| Crystal | Space group | Functional | Remark | Result |
|---|---|---|---|---|
| tetragonal N2 Ni1 Y2 | I4/mmm, #139 | DFT (r2SCAN) | - | shear modulus G 91.2 GPa; Young's modulus of elasticity 228 GPa; Poisson's ratio ν 0.25; crystal density 6.16 g/cm³; bulk modulus B 153 GPa; universal anisotropy factor A_U 0.45 |
| orthorhombic Cl5 H11 N3 V1 | Pnma, #62 | r²SCAN+U+rVV10 | - | principal component of the electric field gradient at the vanadium site -7.68 ×10²¹ V/m²; η of the EFG at V 0.28; modulus of the vanadium nuclear quadrupole coupling e²Qq/h 9.66 MHz; highest NQR transition frequency for V 2.05 MHz |
| CaFe2O4-type BaEr2O4 | - | DFT (r2SCAN) | - | average Bader charge of Ba 1.51 e; average Bader charge of Er 2.15 e; average Bader charge of O -1.45 e |
| C11H13NO | P21 | r²SCAN+rVV10 | - | B/G 2.22; compressional wave velocity 3.82 km/s; shear wave velocity 2.03 km/s; Debye-averaged speed of sound 2.26 km/s; characteristic Debye temperature Θ 330 K; minimum lattice thermal conductivity κ_min 1.0 W/mK |
| trigonal La1 P3 Y2 | P-3m1, #164 | DFT (r2SCAN) | metallic, and in good metals electrons carry most of the heat | B/G 1.49; compressional wave velocity 5.89 km/s; shear wave velocity 3.51 km/s; Debye-averaged speed of sound 3.89 km/s; characteristic Debye temperature Θ 398 K; minimum lattice thermal conductivity κ_min 0.85 W/mK |
| orthorhombic Al5 Ni1 Zr2 | Pbam, #55 | DFT (r2SCAN) | - | real relative permittivity (n² − k²) at 633 nm 4.7; imaginary part of the dielectric constant at a wavelength of 633 nm 21 |
| orthorhombic Mo2 Pt1 Rh1 | Pmm2, #25 | DFT (r2SCAN) | - | unscreened Drude plasma frequency ħω_p 5.98 eV; unscreened plasma energy (minimum over polarisation directions) 4.83 eV; lowest plasmon energy ħω_pl 12.24 eV; fraction of incident sunlight absorbed by an opaque specimen 36 %; visible light transmittance of a 10 nm film 11 %; hyperbolic bandwidth 0.00 eV |
| tetragonal As1 Pd1 Zr4 | P4/mcc, #124 | DFT (r2SCAN) | - | average QTAIM atomic volume of Zr 18.8 Å^3; average QTAIM atomic volume of Pd 22.8 Å^3; average QTAIM atomic volume of As 22.2 Å^3 |
| tetragonal Ag1 Cu3 La2 Sn4 | P-4m2, #115 | DFT (r2SCAN) | - | intraband plasma frequency 4.10 eV; rms Fermi velocity ⟨v_F²⟩^(1/2) 6.23 ×10⁵ m/s; product of resistivity and mean free path 19.3 ×10⁻¹⁶ Ω m²; ω_p,min 3.69 eV; largest intraband plasma frequency 4.30 eV; resistivity–mean free path product along the best axis 17.4 ×10⁻¹⁶ Ω m² |
| Li2AgLaI6 | R3 | r²SCAN+rVV10 | - | VBM-referenced center of mass of the occupied I 5p partial DOS -1.68 eV |
| TiO2(B) | - | DFT (r2SCAN) | - | C44 59.5 GPa; C55 53.1 GPa; C66 53.3 GPa; C15 0.9 GPa; C25 -8.1 GPa; C35 0.0 GPa |
| Ba3(SeO3)2I2 | C2/c | DFT (r2SCAN) | - | volume 24.4 A^3/atom |
| monoclinic Cu2 Na2 S4 Sn1 | C2/m, #12 | DFT (r2SCAN) | - | real relative permittivity (n² − k²) at 633 nm 3.2; imaginary part of the dielectric constant at a wavelength of 633 nm 5.3 |
| TaMnB4 | P6/mmm | DFT (r2SCAN) | - | on-site magnetic moment m_Ta -0.04 Bohr magnetons; on-site magnetic moment m_Mn 2.92 Bohr magnetons |
| orthorhombic Fe2 Ge7 Y3 | Cmmm, #65 | DFT (r2SCAN) | - | average Bader charge of Y 1.67 e; average Bader charge of Fe -0.28 e; average Bader charge of Ge -0.64 e |
| orthorhombic Ga3 Sn5 | Cmmm, #65 | DFT (r2SCAN) | - | volume 24.2 A^3/atom |